Q: What does r2SCAN+rVV10 give for a (100)-oriented surface of HfTiMnNiSi$_{2}$ in P2$_{1}$/m?
A: The surface energy per unit area is 2.88 J m-2.

Q: What does r²SCAN give for Nb$_{2}$HgZn$_{2}$Al$_{2}$Si$_{2}$ in P2$_{1}$/m?
A: The mass density is 7.07 g/cm^3, the decomposition energy (negative if stable) is 72 meV atom⁻¹, the E$_{coh}$ per atom is 3.93 eV/atom and the density of states at the Fermi energy is 0.24 per eV per atom.

Q: What does r²SCAN give for K$_{8}$MnGa$_{7}$O$_{16}$(OH)$_{4}$ in P1?
A: The V/N is 15.1 Å³/atom.

Q: What does r2SCAN+U give for Na$_{4}$LiMnOF$_{5}$ in R3m?
A: The ΔH$_{f}$ is -2.77 eV/atom.

Q: What does r2SCAN+U give for NiGe$_{2}$O$_{5}$ in P$\bar{1}$?
A: The largest site-resolved magnetic moment is 1.69 μB, the net magnetization is 0.00 T and the energy change from FM to the most stable non-FM ordering is -2 meV per magnetic atom.

Q: What does r2SCAN+rVV10 give for Ag$_{2}$Bi$_{4}$Te$_{7}$ in P2$_{1}$/m (no spin)?
A: The V/N is 31.3 Å³/atom.

Q: What does r²SCAN give for LaMg$_{3}$N$_{3}$ in Pc?
A: The ΔH$_{f}$ is -1.03 eV/atom.

Q: What does r²SCAN give for Sc5C2 in C2/m (remark: the magnetic order is undecided)?
A: The largest site-resolved magnetic moment is 0.14 μB, the net magnetization is 0.01 T, the magnitude of the spin polarization at the Fermi level is 7 % and the energy change from FM to the most stable non-FM ordering is 2 meV per magnetic atom.

Task: estimate the r²SCAN result for ScCuZnP$_{2}$ in P3m1.
Answer: mass density 4.82 g/cm^3, decomposition energy (negative if stable) -21 meV atom⁻¹ and E$_{coh}$ per atom 4.06 eV/atom

Task: estimate the r2SCAN+U result for MnV2O5 in C2/c.
Answer: largest altermagnetic band splitting 0.52 eV, mean altermagnetic spin-splitting energy ⟨ΔE⟩ 0.071 eV and energy of the lowest non-altermagnetic order relative to the lowest altermagnetic order 1.9 meV per magnetic atom

Task: estimate the HSE result for SnW$_{2}$O$_{7}$ in P2/c.
Answer: calculated smallest direct band-gap energy E$_{g}$,dir 2.53 eV, calculated electronic band gap E$_{g}$ with SOC included 2.41 eV, mass density 7.37 g/cm^3 and decomposition energy (negative if stable) 16 meV atom⁻¹

Task: estimate the r2SCAN+rVV10 result for SbAsTe$_{2}$Se in C2/m.
Answer: K$_{0}$ 27 GPa